Calculated properties

[HSE06 ΔSCF on r2SCAN geometries] amorphous InGaZnO4 of low density (4.75 g/cm³), O atom (neighbours Zn at 1.85 Å (which has 3 O), Zn at 1.93 Å (4 O), In at 2.04 Å (4 O); 2.91 Å from the defect) at an O vacancy (charge 0; the missing O was bonded to 1 In and 1 Ga; nearest metals In at 1.6 Å, Ga at 1.6 Å, In at 3.2 Å, Zn at 3.6 Å and Ga at 3.8 Å) (remark: not checked against measurements; a learned potential made the glass): core-electron binding energy shift ΔCEBE of O 1s from the O mean in the defect-free film = 0.45 eV